Computed values

PBEsol run on ordered Ba₀.₇₅Ca₀.₂₅F₂ in I4/mmm, neutral Ca_Ba defect (site 2 of 2), 24-atom cell, chemical potentials of the pure elements (remark: doubtful: it relaxed to a cell whose proportions differ from the given one's by over 8%) finished: defect formation enthalpy ΔH_f = 0.19 eV
PBEsol run on O₄TaV in C2/m (remark: doubtful: it relaxed to a cell whose proportions differ from the given one's by over 8%) finished: maximum spin magnetic moment on a single atom = 1.454 μ_B
PBEsol run on Ag₂Cl₃Cs₃I₂ in I4/mmm finished: electron band mass = 0.40 m₀
r2SCAN run on Cu₂NiO₃ in Pmmn, (100) face, 7.9 Å slab (remark: not the ground state) finished: mean NN distance = 1.901 Å, distance between the top and bottom atomic planes of the slab = 5.987 Å, shortest interatomic distance = 1.853 Å
PBEsol run on ordered Cd₀.₇₅Zn₀.₂₅S₀.₇₅Te₀.₂₅ in P3m1, (112̄0) face, 4.1 Å slab finished: valence band maximum below the vacuum level = 6.00 eV
SevenNet-l3i5 (machine-learned potential) run on AgCo₅Ti₄ in P4/mmm finished: elastic stiffness c44 = 46.04 GPa, VRH Poisson's ratio = 0.367, aggregate compressional wave velocity V_P = 5.367 km/s, polycrystalline transverse sound velocity = 2.457 km/s, Debye temperature Θ_D from the average sound velocity = 348.0 K
PBEsol run on Cl₆Li₂Os in R3̄ finished: density of states within about 0.4 eV of the Fermi energy = 0.439 states/eV per atom, DOS spin polarization near E_F = -85.65 %, maximum spin magnetic moment on a single atom = 1.445 μ_B
r2SCAN run on AlGaLaY in F4̄3m, neutral V_Al defect, 32-site supercell finished: avg. 1NN radial relaxation around the defect (+ outward, − inward) = -0.055 Å, largest displacement of a host atom = 0.065 Å
PBEsol run on BaNiO3 in P63mc, Cd substituting for Ni, 1 in 6 finished: substitution energy E_sub = 3.02 eV
SevenNet-0 (machine-learned potential) run on GeMnNV₂ in I4/mcm (remark: doubtful: it relaxed to a cell whose proportions differ from the given one's by over 8%) finished: E_form = -0.61 eV atom⁻¹
SG4 run on NbW₇ in R3̄m, neutral W_Nb defect, 32-site supercell finished: density of states within about 0.4 eV of the Fermi energy = 0.423 states/eV per atom
HSE06 run on manganese hexafluorotitanate (MnTiF₆) in Fm3̄m, (001) face, 7.9 Å slab finished: magnetic moment per atom = 0.62 μ_B/atom
r2SCAN+rVV10 run on AuCl₂Cs₄H in P2/m, O_Cl defect (site 1 of 2), site fraction 1/8 finished: net spin magnetization integrated over the cell = 1 μ_B, maximum spin magnetic moment on a single atom = 0.942 μ_B
r2SCAN run on Cu₂S₄Tl₂Zr in C2/m, (010) face, 3.7 Å slab finished: calculated band gap = 1.06 eV
PBEsol run on RbIF, (101) film, about 8 Å thick (on the ordered crystal's own axes) finished: unit-cell edge length a = 4.155 Å, lattice constant b = 21.04 Å, mean NN distance = 2.566 Å, geometric thickness (center to center of the outermost atoms) = 6.005 Å
LDA run on GeSi5 in P21/m, (010) surface, 7.7 Å film, hydrogen-capped (remark: doubtful: it includes the strain energy of another functional's geometry) finished: surface formation energy with respect to the bulk and H₂ molecules = 0.123 J m⁻²